USc2Ag2Se6 in C2/m was studied in r²SCAN+rVV10, where its calculated bandgap energy equals 0.71 eV.

Ti4Nb2In2C in I4/mmm was studied in r²SCAN, where its calculated bandgap energy equals 0.00 eV.

Sc2Ru5GeSi2 in P4/mbm was studied in HSE06, where its calculated bandgap energy equals 0.00 eV.

Li6FeVC2O14P2 in Pm was studied in HSE06, where its calculated bandgap energy equals 3.36 eV.

NaTm(SeO4)2 in P-1 was studied in r²SCAN (remark: 4f levels left out), where its calculated bandgap energy equals 4.30 eV.

Within r²SCAN+rVV10, ZrCe3Rb3S8 in R-3m is found to have a calculated bandgap energy of 0.45 eV.

KAlBr4 in Pnna was studied in HSE06, where its calculated bandgap energy equals 5.42 eV.

Within r²SCAN+rVV10, CsAcS2 in R-3m is found to have a calculated bandgap energy of 2.95 eV.

Within HSE06, TlAgCuBr3 in P21/m is found to have a calculated bandgap energy of 3.18 eV.

BaCuRuO5 in P-1 was studied in HSE06, where its calculated bandgap energy equals 0.96 eV.

Within HSE06, BiInPt2Ti2 in I-42d is found to have a calculated bandgap energy of 1.17 eV.

Within HSE06, Sc3NaCs2F12 in R-3m is found to have a calculated bandgap energy of 8.65 eV.

Pd2OCl2 (palladium(II) oxychloride) in I41/amd was studied in HSE06, where its calculated bandgap energy equals 2.49 eV.

C3H4AgN3 in Pna21 was studied in HSE06, where its calculated bandgap energy equals 5.31 eV.

Sc2RbCs3Br9 in P-3m1 was studied in HSE06, where its calculated bandgap energy equals 0.00 eV.

Within r²SCAN, In2RhBa8 in C2/m is found to have a calculated bandgap energy of 0.00 eV.